First-principles data

When MnAg5Au6 (Immm) is calculated with DFT-r2SCAN, the formation energy per atom is -0.12 eV/atom.

When monoclinic Rb₃InS₃ (C2/m, No. 12) is calculated with r²SCAN+rVV10, the elastic constant C46 is 2.8 GPa.

We ran DFT-r2SCAN on monoclinic Na₃Li₂ReO₆ (C2/m, No. 12) and found that its energy separation between the two highest valence bands is 0.08 eV.

We ran DFT-r2SCAN on hexagonal Nb₃CuAl₃Si₂ (P6̄2m, No. 189) and found that its zz component of the Si electric-field-gradient tensor in its principal axis system is -1.56 ×10²¹ V/m² and its EFG asymmetry parameter η at the Si site is 0.00.

We ran r²SCAN+U+rVV10 on V2(OH)2BrCl (P3m1) and found that its V 3d electron count per atom (filled states) is 3.5, its band center ε_3d − E_VBM of occupied V states is -0.92 eV, its O 2p electron count per atom (filled states) is 5.1, its band center ε_2p − E_VBM of occupied O states is -5.41 eV, its H 1s electron count per atom (filled states) is 0.3 and its band center ε_1s − E_VBM of occupied H states is -8.00 eV.

We ran r²SCAN+rVV10 on monoclinic ScPuCl₅ (C2/c, No. 15) and found that its magnetic moment per atom is 0.86 μ_B/atom.

When orthorhombic BaAg₂GeS₄ (I222, No. 23) is calculated with DFT-r2SCAN, the elastic constant C11 is 104 GPa, the elastic constant C12 is 42.6 GPa, the elastic constant C13 is 34.0 GPa, the elastic constant C22 is 50.1 GPa, the elastic constant C23 is 25.6 GPa and the elastic constant C33 is 54.7 GPa.

When orthorhombic CsHfCl₅ (Immm, No. 71) is calculated with DFT-HSE06, the theoretical band gap is 4.59 eV.